With rev-vdW-DF2, we obtain for SiH3N(CH3)2 adsorbed on Si-terminated C54-TiSi2(111) precovered with 8.8 Br per nm² (1.36 nm² cell) (remark: this method missed its lab check on clean surfaces; the surface itself rearranges; an adsorbed state may be short-lived; it may split as it lands; the layer has a lower arrangement that the search missed; may include a further rebuilding of the surface; the layer is metastable; it binds differently on the clean surface) a change in adsorption energy from the clean surface (positive if weaker) of 0.56 eV.

Calculations on a freestanding (001)-oriented film of GeO2 in the α-PbO2 structure (Pbcn, 10 cation layers thick) (Miller indices referred to a 4.3 × 5.3 × 4.8 Å cell, clean surface) with one-shot HSE06 on r2SCAN+rVV10 orbitals and geometries (remark: not checked against measurements; the k-mesh can miss a band edge) yield an ionisation energy (mean of both faces) of 9.94 eV and an electron affinity (mean of both faces) of 5.81 eV.

Calculations on ZrSSe on HfSe2 with the S plane at the interface (S-Zr-Se upward), sliding from AbC AcB to AbC BaC stacking (stacking order: bottom → top, anions: uppercase, in-plane lattices: strained to match) with optB86b-vdW (remark: not checked against measurements) yield a lattice constant of 3.718 Å, a change in the electrostatic potential step (vacuum above minus below) of -96.7 mV and a switchable 2D polarization (half the magnitude of the change in the vertical dipole per area) of 0.428 pC/m.

Calculations on the band of the antisymmetric deformation of CH3 bonded to Si (6 modes per cell) at the reacting site after the step S-H* + SiMe3(NMe2) → S-SiMe3* + HNMe2 on zinc-blende ZnS(110) slab bearing two intact H2S, one SH and one H for every three surface Zn atoms (cell area 1.2 nm²) with DFT-PBEsol (remark: not checked against measurements; the product may have lower forms) yield an infrared intensity (per cell, field normal to the surface) of 7.9 km/mol.

With r2SCAN+rVV10, we obtain for one C atom on free-standing monolayer h-BN with a four-atom hole (one B and its three neighbours) (remark: r2SCAN+rVV10 missed the one such barrier measured; bonds of the sheet break open; the top is no saddle, but the path's highest minimum) an energy relative to the free atom (at the transition state for passing through) of -6.05 eV and an energy relative to an adatom on the pristine sheet (at the transition state for passing through) of -4.99 eV.

Calculations on the fourth transition state (TS4) of HF2⁻ attack on the In-O bond of the In2O3 model cluster InCl2(H2O)-OIn(OH)2(H2O) in water (3 further explicit waters, etchant at 1 mol/L, a path on which the metal first binds the new group; at this point: In-O breaks and H transfer) with B3LYP-D4/C-PCM yield a In-O distance (bond to the leaving group) of 2.500 Å and a magnitude of the imaginary frequency of 587 cm-1.

Calculations on the gas-phase ligand exchange SiBr4 + Al(N(CH3)2)3 → SiBr3N(CH3)2 + Al(N(CH3)2)2Br with r2SCAN-D4//ωB97X-D3(BJ) (remark: not checked against measurements) yield an activation enthalpy at 298 K (from separated reactants, singlet path) of 15.2 kJ/mol.

Calculations on an extra Mg atom in amorphous Y2O3 (charge +2, Fermi level at mid-gap, mean over cells' lowest sites) with DFT (r2SCAN) (remark: not checked against measurements; a learned potential made the glass) yield a solution energy (against bulk Mg) of -2.82 eV and a solution energy (against a free Mg atom) of -4.53 eV.

With optB88-vdW//rev-vdW-DF2, we obtain for reaction of adsorbed Ru(acac)3 with adsorbed O to Ru(acac)2* + CH3C(O)2CHC(CH3)O* on Ru(10-11) (acac: acetylacetonate) (remark: the same calculation in rev-vdW-DF2 missed its lab check; close to its periodic image, so may depend on the cell's size; the saddle is only one stage's, and another may be higher; the barrier may be far too high, as the path may not begin at the reactant's lowest pose; DFT didn't follow the whole path) an activation barrier from the separately adsorbed reactants of 1.78 eV.

With DFT (r2SCAN), we obtain for one additional Ar atom incorporated in an amorphous Ta2N matrix (averaged over cells) (remark: not checked against measurements; the chain of hops may not join up in DFT; leaves out a cell with no converged saddle; a learned potential made the glass) a zero-point correction to the activation energy of permeation (from Ar gas) of 0.04 eV.

With HISS, we obtain for an As dangling bond (backed by one Al, one Ga and one In) with added SH near the interface of Al2O3 on As-terminated In0.5Ga0.5As(001) (1.1 Å deep in In0.5Ga0.5As, interface 1, top As-terminated In0.5Ga0.5As(001)/Al2O3 interface) (remark: one site in one model; shallow levels aren't counted; a lower structure may be missing; the passivant doesn't stay bonded at the defect; the defect moves or rebonds away from this site) a stable charge across the gap of In0.5Ga0.5As of 0.00 e.

With LAK on r2SCAN geometries, we obtain for an O atom (bonded to 2 In and 1 Ga; 2.78 Å from the defect) at an O vacancy with one H 2.0 Å away (charge -1; as H on metal; the missing O was bonded to 3 In; the metals nearest to the vacant site are In at 1.7 Å, In at 1.7 Å, In at 2.2 Å, Ga at 3.6 Å and Ga at 3.6 Å) in amorphous multicomponent oxide with In, Ga and Zn cations in a mole ratio of 3:1:2 (remark: such values missed their lab check; a learned potential made the glass; metals trap two of the electrons, and in HSE06 such forms are almost never as stable as charge +1) a quadrupole coupling C_Q of ¹⁷O of 4.24 MHz.

With HSE06-D3(BJ)//r2SCAN+rVV10 with a ωB97M-V cluster correction, we obtain for the etch step (*O)3Si(OH) + HF(g) + NH3(g) → (*O)3SiF + H2O(g) + NH3(g) (HF replacing OH, with NH3 as the proton's relay) on α-SiO2 (quartz) (10-10) with 7.6 vicinal Si–OH per nm² (1.31 nm² surface cell) (remark: r2SCAN+rVV10 missed its lab check on barriers; a higher saddle may lie on the way; the saddle covers only a later part of the step; the saddle covers only part of the step) a reverse barrier (from the adsorbed products) of 0.72 eV.

Calculations on interstitial H in amorphous In-Al-Zn oxide (In:Al:Zn = 3:1:2) (charge +1, as a hydroxyl whose O is bonded to In at 2.25 Å, In at 2.26 Å, In at 2.26 Å, with the next O 2.06 Å from H) with DFT (r2SCAN) (remark: a learned potential made the glass; this method's wavenumbers just missed their lab check) yield a harmonic O-H stretch wavenumber of 3437 cm-1, a O-H bond length of 0.983 Å and a Bader charge of H of 0.61 e.

With r2SCAN on r2SCAN+rVV10 geometries, we obtain for a Zn atom (in C2H5Zn; bonded to C, and to 3 O of the surface) of the adsorbed product of the step O-H* + ZnEt2 → O-ZnEt* + C2H6 on monoclinic HfO2(001) hydroxylated to 7.6 bridged OH groups/nm² (adsorbed at an areal density of 0.95/nm²) (remark: the product may have lower forms) a Bader charge of Zn (ground state) of 1.04 e, a Bader charge of Zn (with the core hole, counting its charge) of 1.62 e and an adsorbate's gain of Bader electrons with the core hole (which overstates the charge transfer) of 0.23.

Calculations on interstitial O near the interface of amorphous Al2O3 on amorphous InGaZnO4 (4.1 Å into the amorphous InGaZnO4 from interface 2, bonded to 1 Ga + 1 O + 1 Zn at charge 0, bonded to 1 Al + 2 In + 1 Zn at charge -2, Fermi level at the VBM of amorphous InGaZnO4, against O2 molecules) with hybrid DFT (HSE06) (remark: one site in one model; includes a wider rearrangement of the stack; not converged with the cell's size; its depth differs with its charge; not checked against measurements) yield a formation energy (charge -2) of 3.97 eV.

With r2SCAN+rVV10, we obtain for NF3 on the OH/H-terminated Si0.5Ge0.5(100) surface (OH on each dimer's Si, H on its Ge, on alternate sides of the row) (coverage 0.82 per nm², reacted: split into NF2 (on Ge) and F (on Si), 1 F-N bond opened) (remark: not checked against measurements; one random arrangement of the alloy; other products may be lower) a reactive adsorption energy from the gas (negative if exothermic) of -3.52 eV.

With harmonic transition-state theory on rev-vdW-DF2, we obtain for the reaction Hf(cyclo[CCHCHCHCH])(Cp)* → Hf(cyclo[CCHCHCHCH])* + (Cp)* on Hf/N-terminated HfN(100) (remark: this method missed its lab check on barriers; a lower minimum than the products' lies just after the saddle; DFT didn't follow the whole path) a log10 of the backward rate constant in s⁻¹ (300 °C, per site at unit coverages) of 7.9.

Calculations on Y on Al's site next to a vacancy of O in alpha-Al2O3 (R-3c) (net spin 0 μB at charge 0 and 1 μB at charge -1) with HISS (remark: such values missed their lab check) yield a relaxation energy (charge 0, from the geometry of charge -1) of 1.31 eV, a Huang Rhys factor (charge 0, from the geometry of charge -1) of 23, an effective phonon energy (charge 0, along the 0/-1 configuration coordinate) of 47 meV, a relaxation energy (charge -1, from the geometry of charge 0) of 1.35 eV, a Huang Rhys factor (charge -1, from the geometry of charge 0) of 24 and an effective phonon energy (charge -1, along the 0/-1 configuration coordinate) of 48 meV.

Calculations on the aqueous oxidation of the Ge-Ge bond of GeH(OH)2-GeH3 (a cluster model of germanium) by H2SO5 (3 further explicit waters, etchant at 1 mol/L, its parts already together, an alternative to the lowest path found, multistep oxidation) with ωB97M-V/SMD//B3LYP-D4 (remark: this method missed its lab check; probably too high, as this functional overestimates saddles with a long O-O bond; ωB97M-V's barriers for Ge and SiGe are far above those from measured etch rates) yield a Gibbs energy barrier at 25 °C (largest rise from the reactants or any minimum reached first) of 100.0 kJ/mol.

Calculations on an O atom (bonded to 2 In, 1 Ga and 1 Zn at 1.88 to 2.57 Å) in amorphous In-Ga-Zn oxide (In:Ga:Zn = 5:1:3) (defect-free, quenched sample 5) with LAK on r2SCAN geometries (remark: such values missed their lab check; a learned potential made the glass) yield a quadrupole coupling C_Q of ¹⁷O of 3.60 MHz.

Calculations on an In atom (bonded to 5 O; to 6 O without the defect; 2.47 Å from the defect) at an O vacancy holding one H (charge -1; as H on metal; the missing O was bonded to 1 In, 2 Ga and 1 Zn; nearest metals Zn at 1.9 Å, Ga at 1.9 Å, In at 2.5 Å, Ga at 2.9 Å and Ga at 3.1 Å) in InGaZnO4 with an amorphous structure with HSE06 on r2SCAN geometries (remark: such values missed their lab check, which had only other elements; a learned potential made the glass; it may ionize in a larger cell; metals trap two of the electrons, and in HSE06 such forms are almost never as stable as charge +1; includes a lasting rearrangement of the glass) yield a quadrupole coupling C_Q of ¹¹⁵In of 408 MHz.

With r2SCAN on r2SCAN+rVV10 geometries, we obtain for reacted HCl (split into Cl (on Cu) and H (on Cu)) on bare Cu(100) (coverage 0.99 per nm²) (remark: other products may be lower) a work function with the adsorbate of 4.67 eV.

Calculations on the reaction HF(g) → HF(surface, split or whole) on GaN(0001), with three F for every four top Ga atoms, after adsorbing 1.0 HF per nm² (1.05 nm² cell) with HSE06//r2SCAN+rVV10 (remark: not checked against measurements; the polar slab has an unscreened field) yield a mean reaction energy (from zero up to this coverage) of -0.88 eV.

With r2SCAN+rVV10, we obtain for a free-standing (111) film of 6 cation layers cut from monoclinic (P21/c) ZrO2 (bare, doped with 2 N for O and 1 O vacancy per 49 Å² cell, dopants in the middle layers) (remark: not checked against measurements) a mean number of cations bound to N of 4, a mean bond length of N of 2.165 Å, a mean Bader charge of N of -1.71 e, a shortest distance from O vacancy to N of 2.24 Å, a shortest distance from N to N of 3.82 Å and a mean change in the bond vectors far from the dopants of 0.04 Å.

Calculations on the reaction Si2H6* → 2 SiH3* on Ni/Si-terminated NiSi(111) precovered with 1.9 acac per nm² (1.54 nm² cell, acac: acetylacetonate) with optB88-vdW//rev-vdW-DF2 (remark: the same calculation in rev-vdW-DF2 missed its lab check on clean surfaces' barriers; the path may rise further; only an estimate, as no saddle converged) yield an activation barrier from the adsorbed reactant of 0.62 eV, a reverse activation barrier from the separately adsorbed products of 1.73 eV and an energy of the transition state relative to the gas-phase reactant of 0.03 eV.

Calculations on N_As–S_As in zinc-blende gallium arsenide (F-43m) (charge 0, spin 1/2, about Cs symmetry, nucleus: Ga with 1 N at 2.08 Å, 2 As at 2.55 Å and 1 S at 2.72 Å, with the most spin) with r2SCAN on HSE06 geometries (remark: this charge is never the stable one; probably depends on the cell's size) yield a net spin on the atom (in its Voronoi cell) of 0.209 electrons.

Calculations on the reaction Ni(C2H5)Cl* → Ni(C2H4)Cl* + H* on Al-terminated NiAl(100) with harmonic transition-state theory on RPBE//rev-vdW-DF2 (remark: the barrier may be too low, as DFT didn't follow the whole path) yield a log10 of the forward rate constant in s⁻¹ (200 °C) of 9.3, a log10 of the forward rate constant in s⁻¹ (300 °C) of 9.9, a log10 of the forward rate constant in s⁻¹ (400 °C) of 10.4 and a log10 of the backward rate constant in s⁻¹ (300 °C, per site at unit coverages) of 7.2.

Calculations on the transition state in the aqueous cleavage of the Ge-Ge bond of GeH3-GeH3 (a cluster model of germanium) by acid hydrolysis with H3O⁺ (3 further explicit waters, etchant at 1 mol/L, direct path with no adduct; at this point: Ge-O forms, Ge-Ge breaks and 2 H transfers) with ωB97M-V/SMD//B3LYP-D4 yield a Ge-Ge Wiberg bond order (bond to the leaving group) of 0.30, an intrinsic atomic orbital charge on the central Ge of 0.67 e, an intrinsic atomic orbital charge on the leaving Ge of 0.00 e and a Ge-O Wiberg bond order (forming bond) of 0.39.

Calculations on gaseous V(iPr)Cl3 (name: trichloro(isopropyl)vanadium) with G0W0@ωB97X-D3(BJ)//ωB97X-D3(BJ) (remark: not checked against measurements) yield a binding energy of occupied level 19 (counted from the highest, with levels of like energy grouped) of 16.2 eV, a binding energy of occupied level 20 (counted from the highest, with levels of like energy grouped) of 19.8 eV, a binding energy of occupied level 21 (counted from the highest, with levels of like energy grouped) of 23.0 eV, a binding energy of occupied level 22 (counted from the highest, with levels of like energy grouped) of 24.5 eV, a binding energy of occupied level 23 (counted from the highest, with levels of like energy grouped) of 24.9 eV and a binding energy of occupied level 24 (counted from the highest, with levels of like energy grouped) of 24.9 eV.

Calculations on CCHCHCHO* + O* → CCHCHCO* + OH* on Pt(111) with harmonic transition-state theory on RPBE//rev-vdW-DF2 yield a log10 of the forward rate constant in s⁻¹ (200 °C, per site at unit coverages) of 3.2, a log10 of the forward rate constant in s⁻¹ (300 °C, per site at unit coverages) of 4.9, a log10 of the forward rate constant in s⁻¹ (400 °C, per site at unit coverages) of 6.1 and a log10 of the backward rate constant in s⁻¹ (300 °C, per site at unit coverages) of -3.7.

Calculations on the conversion of HOCl and Ge(OH)3(GeH3) to HCl and Ge(OH)3(OGeH3) in an aqueous medium (pure water as a continuum only, non-dissociated solutes at 1 mol/L) with r2SCAN-D4/SMD//B3LYP-D4 (remark: checked against only a few measurements) yield a Gibbs energy of reaction at 25 °C of -277.0 kJ/mol.